## MoTe4Br in P-1, sheet, 2 layers
PBE+D3(BJ) results
E_vac − E_CBM: 4.00 eV

## ilmenite-type MgSnO3 in R-3, (0001) surface, 18.8 Å film
PBE+D3(BJ) results
E_vac − E_CBM: 3.24 eV

## Li2PdH4 in I4/mmm, (101) surface, 11.0 Å film
SCAN results
E_vac − E_CBM: 3.64 eV

## (100) tetragonal perovskite PbBaO3 surface, 12.0 Å thick
PBE+D3 results
E_vac − E_CBM: 5.91 eV